We ran r2SCAN meta-GGA on Ga on Zr's site next to a vacancy of O in monoclinic ZrO2 [P21/c] (charge +1, on the O site with 3 Zr at 2.05 to 2.16 Å, atom: Zr with 6 O at 2.04 to 2.24 Å, 2.2 Å from the defect) and found that its ground-state Bader charge of Zr is 2.62 e and its Bader charge difference Δq of Zr (defective minus pristine crystal) is -0.05 e.